formula & symmetry & system & method & ⟨d$_{NN}$⟩ [Å] & shortest Ti–neighbor distance in the first coordination shell [Å] & longest Ti bond length in the first coordination shell [Å] \\
\hline
PbTiCSe & R3m, #160 & (0001) plane strained biaxially by +1.5%, remaining dimensions unchanged & rev-vdW-DF2 & 2.169 & 1.849 & 1.849 \\